Relaxed structures from a DFT study of interstitial As at the 30° Shockley partial in Si (Fd-3m)

They can include metastable forms and reference structures, such as a clean host or a free molecule. Learned potentials proposed many of the starting structures, and made any amorphous part.

The defect in the perfect supercell (AsSi576), relaxed in r2SCAN:
577
Lattice="20.0042 -18.8602 0 20.0042 18.8602 0 0 0 15.3993" pbc="T T T"
Si 20.003 -16.497 0
Si 22.226 -15.714 0.001
Si 15.557 -13.355 -0.001
Si 22.222 -13.357 0.001
Si 17.779 -12.571 0
Si 24.444 -12.574 0.002
Si 11.114 -10.213 -0.001
Si 17.778 -10.213 0
Si 24.425 -10.216 0.01
Si 13.336 -9.427 -0.001
Si 19.999 -9.428 0.001
Si 26.64 -9.425 0.022
Si 13.336 -7.07 0
Si 20.001 -7.071 0.001
Si 26.66 -7.068 0.001
Si 8.892 -6.284 -0.001
Si 15.558 -6.285 0
Si 22.223 -6.283 0.001
Si 28.876 -6.254 0.029
Si 8.892 -3.927 0
Si 15.559 -3.928 0
Si 22.224 -3.926 0.001
Si 28.884 -3.903 0.007
Si 35.576 -3.904 0.004
Si 4.447 -3.142 0
Si 11.114 -3.142 0
Si 17.781 -3.143 0
Si 24.446 -3.138 0.001
Si 31.111 -3.137 0.01
Si 4.444 -0.786 0
Si 11.114 -0.785 0
Si 17.783 -0.786 0.001
Si 24.448 -0.781 0
Si 37.79 -0.774 0
Si 0.004 0.007 0
Si 6.667 -0.003 0
Si 13.337 0 0
Si 20.005 0.002 0.001
Si 26.67 0.007 0.001
Si 33.341 0.006 0.001
Si 6.662 2.353 0.001
Si 20.007 2.359 0.001
Si 26.672 2.364 0
Si 33.34 2.364 -0.001
Si 8.885 3.132 0
Si 15.563 3.132 0.005
Si 22.229 3.146 0
Si 28.895 3.148 -0.001
Si 35.563 3.147 0
Si 8.875 5.486 0.008
Si 15.575 5.486 0.008
Si 22.231 5.504 0
Si 28.896 5.505 -0.001
Si 11.103 6.242 0.015
Si 17.791 6.285 0.002
Si 24.453 6.291 -0.001
Si 31.118 6.29 -0.001
Si 17.802 8.642 0.009
Si 24.454 8.648 -0.001
Si 20.019 9.434 0.004
Si 26.676 9.434 -0.001
Si 20.011 11.791 0.001
Si 26.674 11.791 -0.001
Si 15.594 12.606 0.001
Si 22.232 12.577 0
Si 22.23 14.934 0
Si 17.795 15.732 0
Si 11.08 8.582 0.056
Si 13.412 9.459 0.128
Si 13.394 11.799 0.097
Si 18.892 -15.713 1.925
Si 18.889 -13.356 1.925
Si 25.554 -13.359 1.928
Si 14.446 -12.57 1.924
Si 21.111 -12.571 1.926
Si 14.445 -10.213 1.924
Si 21.103 -10.214 1.929
Si 27.766 -10.218 1.933
Si 10.004 -9.427 1.923
Si 16.667 -9.428 1.924
Si 23.322 -9.427 1.933
Si 10.003 -7.07 1.924
Si 16.669 -7.071 1.925
Si 23.332 -7.07 1.927
Si 30 -7.057 1.936
Si 12.225 -6.284 1.924
Si 18.891 -6.285 1.925
Si 25.554 -6.281 1.929
Si 5.559 -3.927 1.925
Si 12.225 -3.927 1.925
Si 18.892 -3.929 1.925
Si 25.556 -3.923 1.926
Si 32.228 -3.903 1.935
Si 7.781 -3.142 1.925
Si 14.448 -3.143 1.925
Si 21.114 -3.141 1.925
Si 27.775 -3.127 1.934
Si 34.455 -3.132 1.929
Si 1.112 -0.782 1.925
Si 7.78 -0.785 1.925
Si 14.449 -0.786 1.925
Si 21.116 -0.784 1.925
Si 27.78 -0.773 1.928
Si 34.453 -0.776 1.927
Si 3.335 0.003 1.925
Si 10.003 -0.001 1.926
Si 16.673 -0.004 1.927
Si 23.337 0.004 1.925
Si 30.005 0.006 1.925
Si 36.677 0.007 1.925
Si 3.332 2.36 1.926
Si 10.002 2.356 1.926
Si 16.676 2.352 1.929
Si 23.34 2.361 1.925
Si 30.006 2.363 1.923
Si 36.673 2.364 1.925
Si 5.555 3.144 1.926
Si 12.229 3.131 1.929
Si 18.896 3.143 1.926
Si 25.561 3.149 1.924
Si 32.228 3.148 1.924
Si 12.227 5.486 1.939
Si 18.901 5.501 1.927
Si 25.563 5.506 1.924
Si 32.228 5.505 1.924
Si 7.773 6.285 1.93
Si 14.455 6.258 1.934
Si 21.122 6.289 1.926
Si 27.785 6.291 1.923
Si 21.128 8.647 1.928
Si 27.787 8.648 1.923
Si 16.709 9.436 1.938
Si 23.347 9.434 1.926
Si 16.679 11.792 1.933
Si 23.342 11.791 1.925
Si 18.902 12.579 1.926
Si 25.564 12.577 1.925
Si 18.898 14.937 1.926
Si 21.12 15.721 1.925
Si 29.98 -9.41 1.962
Si 32.213 -6.253 1.953
Si 14.511 8.609 2.018
Si 20.003 -16.499 3.85
Si 15.557 -13.355 3.85
Si 17.778 -12.57 3.85
Si 11.114 -10.212 3.849
Si 13.335 -9.427 3.849
Si 13.336 -7.07 3.849
Si 8.893 -6.284 3.849
Si 15.558 -6.285 3.849
Si 8.892 -3.927 3.85
Si 15.559 -3.929 3.849
Si 4.449 -3.14 3.85
Si 17.782 -3.145 3.85
Si 4.446 -0.783 3.85
Si 37.787 -0.78 3.85
Si 0.001 0.004 3.85
Si 6.669 0.002 3.85
Si 33.34 2.365 3.85
Si 22.23 3.146 3.85
Si 28.894 3.149 3.848
Si 35.562 3.149 3.85
Si 22.233 5.503 3.85
Si 28.896 5.506 3.848
Si 24.454 6.291 3.849
Si 31.118 6.291 3.849
Si 24.459 8.648 3.849
Si 26.679 9.434 3.849
Si 26.675 11.791 3.849
Si 22.233 12.578 3.85
Si 22.231 14.935 3.85
Si 17.785 15.723 3.85
Si 22.225 -15.714 3.85
Si 22.222 -13.357 3.851
Si 24.444 -12.571 3.852
Si 17.774 -10.213 3.851
Si 24.439 -10.214 3.854
Si 19.995 -9.427 3.852
Si 26.66 -9.426 3.856
Si 20 -7.071 3.85
Si 26.667 -7.068 3.852
Si 22.222 -6.282 3.851
Si 28.887 -6.274 3.858
Si 22.224 -3.926 3.851
Si 28.891 -3.917 3.854
Si 35.567 -3.922 3.851
Si 11.115 -3.143 3.85
Si 24.445 -3.138 3.851
Si 31.111 -3.126 3.858
Si 11.114 -0.786 3.851
Si 17.785 -0.789 3.85
Si 24.448 -0.781 3.85
Si 31.116 -0.772 3.853
Si 13.338 -0.004 3.852
Si 20.005 0.001 3.85
Si 26.669 0.01 3.852
Si 33.34 0.008 3.851
Si 6.667 2.359 3.85
Si 13.34 2.351 3.854
Si 20.008 2.358 3.85
Si 26.672 2.366 3.85
Si 8.89 3.143 3.85
Si 15.565 3.133 3.855
Si 8.888 5.501 3.852
Si 15.569 5.488 3.859
Si 11.111 6.284 3.853
Si 17.789 6.285 3.852
Si 11.114 8.641 3.861
Si 17.807 8.643 3.861
Si 13.332 9.436 3.871
Si 20.024 9.433 3.855
Si 13.344 11.792 3.855
Si 20.012 11.79 3.852
Si 15.564 12.581 3.852
Si 18.892 -15.713 5.774
Si 18.889 -13.356 5.774
Si 25.557 -13.358 5.775
Si 14.446 -12.569 5.774
Si 21.111 -12.571 5.775
Si 14.444 -10.212 5.774
Si 21.106 -10.214 5.775
Si 27.779 -10.215 5.776
Si 10.005 -9.427 5.774
Si 16.665 -9.427 5.775
Si 23.327 -9.427 5.775
Si 30.002 -9.425 5.776
Si 10.003 -7.07 5.774
Si 16.668 -7.07 5.775
Si 23.333 -7.07 5.776
Si 30.006 -7.067 5.776
Si 12.226 -6.285 5.775
Si 18.891 -6.285 5.775
Si 25.555 -6.281 5.776
Si 32.227 -6.278 5.775
Si 5.559 -3.926 5.774
Si 12.226 -3.928 5.775
Si 18.892 -3.929 5.775
Si 25.557 -3.923 5.775
Si 32.23 -3.92 5.774
Si 7.782 -3.141 5.774
Si 14.449 -3.146 5.775
Si 21.113 -3.14 5.775
Si 27.777 -3.131 5.775
Si 34.453 -3.136 5.774
Si 1.112 -0.782 5.774
Si 7.78 -0.784 5.775
Si 14.451 -0.79 5.775
Si 21.116 -0.783 5.775
Si 27.78 -0.775 5.775
Si 34.453 -0.778 5.774
Si 3.335 0.003 5.774
Si 10.003 0 5.775
Si 16.674 -0.008 5.775
Si 23.337 0.004 5.775
Si 30.001 0.013 5.774
Si 36.675 0.005 5.774
Si 16.678 2.347 5.775
Si 3.333 2.36 5.775
Si 10.002 2.358 5.775
Si 23.34 2.361 5.775
Si 30.004 2.369 5.774
Si 36.673 2.363 5.774
Si 5.556 3.145 5.775
Si 12.226 3.141 5.775
Si 18.898 3.142 5.775
Si 32.228 3.15 5.774
Si 25.561 3.15 5.775
Si 12.226 5.499 5.776
Si 18.901 5.5 5.775
Si 25.564 5.507 5.774
Si 32.228 5.506 5.774
Si 7.776 6.288 5.775
Si 14.449 6.282 5.776
Si 21.123 6.288 5.775
Si 27.786 6.291 5.774
Si 14.455 8.641 5.775
Si 21.136 8.646 5.775
Si 27.788 8.648 5.774
Si 16.678 9.433 5.775
Si 23.353 9.434 5.774
Si 16.677 11.791 5.774
Si 23.344 11.791 5.774
Si 18.899 12.578 5.774
Si 25.565 12.577 5.774
Si 18.897 14.936 5.774
Si 21.119 15.721 5.774
Si 20.003 -16.499 7.699
Si 22.225 -15.714 7.699
Si 15.557 -13.355 7.699
Si 22.222 -13.357 7.699
Si 17.779 -12.57 7.699
Si 24.444 -12.571 7.698
Si 11.114 -10.213 7.7
Si 17.775 -10.213 7.699
Si 24.438 -10.214 7.697
Si 13.335 -9.427 7.7
Si 19.995 -9.427 7.698
Si 26.659 -9.426 7.695
Si 13.336 -7.07 7.7
Si 20 -7.07 7.7
Si 26.667 -7.068 7.7
Si 8.893 -6.284 7.699
Si 15.558 -6.285 7.7
Si 22.222 -6.283 7.7
Si 28.887 -6.275 7.694
Si 8.892 -3.927 7.699
Si 15.559 -3.929 7.701
Si 22.224 -3.926 7.7
Si 28.891 -3.918 7.697
Si 35.567 -3.922 7.697
Si 4.449 -3.14 7.699
Si 11.115 -3.143 7.699
Si 17.782 -3.145 7.7
Si 24.445 -3.138 7.699
Si 31.111 -3.127 7.691
Si 4.447 -0.783 7.699
Si 11.115 -0.786 7.699
Si 17.785 -0.789 7.7
Si 24.448 -0.781 7.7
Si 31.116 -0.772 7.696
Si 37.787 -0.78 7.698
Si 0.001 0.004 7.699
Si 6.669 0.002 7.699
Si 13.338 -0.005 7.698
Si 20.005 0.001 7.7
Si 26.669 0.01 7.698
Si 33.34 0.008 7.697
Si 6.667 2.359 7.7
Si 13.341 2.351 7.696
Si 20.008 2.358 7.7
Si 26.672 2.366 7.699
Si 33.34 2.364 7.698
Si 8.89 3.143 7.7
Si 15.565 3.132 7.695
Si 22.23 3.146 7.7
Si 28.894 3.15 7.7
Si 35.562 3.148 7.699
Si 8.888 5.501 7.699
Si 15.57 5.487 7.692
Si 22.233 5.503 7.699
Si 28.896 5.506 7.7
Si 11.111 6.285 7.697
Si 17.789 6.285 7.699
Si 24.454 6.291 7.7
Si 31.118 6.291 7.699
Si 11.114 8.641 7.691
Si 17.806 8.643 7.689
Si 24.459 8.648 7.7
Si 13.332 9.436 7.68
Si 20.023 9.434 7.694
Si 26.679 9.434 7.7
Si 13.344 11.792 7.696
Si 20.012 11.79 7.697
Si 26.675 11.79 7.699
Si 15.564 12.581 7.697
Si 22.233 12.578 7.699
Si 22.231 14.935 7.698
Si 17.785 15.723 7.698
Si 14.509 8.607 9.534
Si 18.892 -15.713 9.623
Si 18.889 -13.356 9.624
Si 25.554 -13.359 9.622
Si 14.447 -12.57 9.624
Si 21.111 -12.571 9.623
Si 14.446 -10.213 9.625
Si 21.103 -10.214 9.621
Si 27.764 -10.218 9.618
Si 10.004 -9.427 9.625
Si 16.668 -9.428 9.625
Si 23.322 -9.427 9.617
Si 29.979 -9.412 9.589
Si 10.003 -7.07 9.624
Si 16.669 -7.071 9.625
Si 23.332 -7.07 9.624
Si 30 -7.058 9.617
Si 12.225 -6.285 9.625
Si 18.891 -6.285 9.625
Si 25.553 -6.281 9.622
Si 32.212 -6.253 9.598
Si 5.559 -3.927 9.624
Si 12.226 -3.927 9.625
Si 18.892 -3.929 9.626
Si 25.556 -3.923 9.624
Si 32.227 -3.903 9.614
Si 7.781 -3.142 9.624
Si 14.448 -3.143 9.625
Si 21.113 -3.141 9.625
Si 27.775 -3.128 9.617
Si 34.455 -3.131 9.62
Si 1.112 -0.782 9.623
Si 7.78 -0.785 9.624
Si 14.449 -0.786 9.625
Si 21.116 -0.783 9.626
Si 27.78 -0.773 9.622
Si 34.453 -0.775 9.622
Si 3.335 0.003 9.624
Si 10.003 -0.001 9.624
Si 16.672 -0.004 9.624
Si 23.337 0.004 9.625
Si 30.005 0.006 9.624
Si 36.677 0.007 9.623
Si 3.332 2.36 9.624
Si 10.002 2.355 9.624
Si 16.676 2.351 9.622
Si 23.34 2.361 9.625
Si 30.006 2.363 9.625
Si 36.674 2.364 9.623
Si 5.555 3.144 9.624
Si 12.229 3.131 9.621
Si 18.896 3.143 9.625
Si 25.561 3.149 9.625
Si 32.228 3.148 9.624
Si 12.226 5.485 9.611
Si 18.901 5.501 9.623
Si 25.563 5.506 9.625
Si 32.229 5.505 9.624
Si 7.772 6.285 9.621
Si 14.455 6.256 9.617
Si 21.122 6.289 9.623
Si 27.785 6.291 9.625
Si 21.127 8.646 9.621
Si 27.787 8.648 9.625
Si 16.707 9.435 9.614
Si 23.347 9.434 9.623
Si 16.678 11.792 9.617
Si 23.342 11.791 9.623
Si 18.902 12.579 9.622
Si 25.564 12.576 9.624
Si 18.897 14.937 9.622
Si 21.12 15.721 9.623
Si 13.414 9.462 11.422
Si 20.004 -16.497 11.548
Si 22.225 -15.714 11.549
Si 15.557 -13.356 11.549
Si 22.222 -13.357 11.549
Si 17.78 -12.571 11.549
Si 24.444 -12.573 11.548
Si 11.114 -10.213 11.549
Si 17.778 -10.213 11.55
Si 24.424 -10.216 11.541
Si 13.336 -9.427 11.549
Si 19.999 -9.428 11.549
Si 26.639 -9.424 11.528
Si 13.336 -7.07 11.549
Si 8.892 -6.284 11.549
Si 15.558 -6.285 11.55
Si 22.223 -6.283 11.55
Si 28.876 -6.255 11.523
Si 8.892 -3.927 11.549
Si 28.884 -3.904 11.543
Si 35.576 -3.903 11.544
Si 4.447 -3.142 11.548
Si 11.114 -3.142 11.549
Si 24.446 -3.138 11.549
Si 31.111 -3.138 11.54
Si 4.444 -0.786 11.549
Si 11.114 -0.785 11.55
Si 24.448 -0.781 11.55
Si 37.79 -0.774 11.548
Si 0.004 0.007 11.549
Si 6.666 -0.003 11.549
Si 26.669 0.007 11.549
Si 33.341 0.006 11.547
Si 6.661 2.353 11.549
Si 20.006 2.359 11.55
Si 26.672 2.364 11.549
Si 33.34 2.363 11.549
Si 15.563 3.131 11.546
Si 22.228 3.146 11.55
Si 28.895 3.148 11.549
Si 35.563 3.147 11.549
Si 8.875 5.486 11.542
Si 15.575 5.485 11.542
Si 22.231 5.503 11.549
Si 28.896 5.505 11.549
Si 11.102 6.24 11.534
Si 17.791 6.285 11.549
Si 24.452 6.291 11.549
Si 31.118 6.29 11.549
Si 11.079 8.582 11.495
Si 17.801 8.641 11.542
Si 24.454 8.648 11.549
Si 20.018 9.434 11.546
Si 26.676 9.434 11.549
Si 13.394 11.801 11.455
Si 20.01 11.791 11.548
Si 26.674 11.791 11.549
Si 15.595 12.606 11.549
Si 22.232 12.577 11.548
Si 22.23 14.934 11.548
Si 17.795 15.732 11.548
Si 20.001 -7.071 11.55
Si 26.66 -7.068 11.55
Si 15.559 -3.928 11.55
Si 22.224 -3.926 11.55
Si 17.781 -3.143 11.55
Si 17.783 -0.786 11.55
Si 31.119 -0.777 11.551
Si 13.337 0 11.55
Si 20.005 0.002 11.55
Si 13.336 2.357 11.552
Si 8.885 3.132 11.55
Si 18.892 -15.714 13.474
Si 18.89 -13.357 13.474
Si 25.546 -13.37 13.475
Si 14.447 -12.57 13.474
Si 21.113 -12.572 13.475
Si 27.664 -10.252 13.474
Si 14.446 -10.213 13.474
Si 21.109 -10.214 13.475
Si 10.003 -9.427 13.474
Si 16.668 -9.428 13.474
Si 23.33 -9.427 13.475
Si 29.848 -9.4 13.477
Si 10.003 -7.07 13.474
Si 16.669 -7.071 13.475
Si 23.332 -7.07 13.475
Si 29.894 -7.061 13.476
Si 12.225 -6.284 13.474
Si 18.891 -6.285 13.475
Si 25.553 -6.28 13.475
As 32.227 -6.336 13.475
Si 5.558 -3.927 13.474
Si 12.225 -3.927 13.474
Si 18.892 -3.928 13.475
Si 25.556 -3.923 13.475
Si 32.229 -3.886 13.475
Si 7.781 -3.142 13.474
Si 14.448 -3.143 13.475
Si 21.114 -3.141 13.475
Si 27.776 -3.131 13.475
Si 34.464 -3.138 13.474
Si 1.112 -0.782 13.474
Si 7.78 -0.785 13.474
Si 14.449 -0.786 13.475
Si 21.116 -0.783 13.475
Si 27.78 -0.776 13.474
Si 34.45 -0.778 13.474
Si 3.334 0 13.474
Si 10.003 0 13.475
Si 16.672 -0.002 13.475
Si 23.337 0.004 13.475
Si 30.003 0.006 13.474
Si 36.676 0.004 13.474
Si 3.328 2.356 13.474
Si 10.004 2.357 13.475
Si 16.674 2.355 13.475
Si 23.339 2.361 13.475
Si 30.006 2.364 13.474
Si 36.673 2.362 13.474
Si 5.549 3.135 13.474
Si 18.895 3.143 13.475
Si 25.561 3.149 13.474
Si 32.229 3.148 13.474
Si 12.225 3.151 13.475
Si 12.226 5.516 13.475
Si 18.9 5.501 13.475
Si 25.563 5.505 13.474
Si 32.229 5.505 13.474
Si 14.467 6.243 13.475
Si 7.766 6.258 13.475
Si 21.121 6.289 13.474
Si 27.785 6.291 13.474
Si 14.516 8.584 13.475
Si 21.123 8.646 13.474
Si 27.786 8.648 13.474
Si 12.221 9.284 13.473
Si 16.721 9.449 13.476
Si 23.344 9.434 13.474
Si 16.685 11.803 13.475
Si 23.341 11.791 13.474
Si 18.906 12.584 13.474
Si 25.564 12.577 13.474
Si 18.9 14.941 13.474
Si 21.122 15.723 13.474
Si 31.119 -0.777 15.396
Si 13.336 2.357 15.397
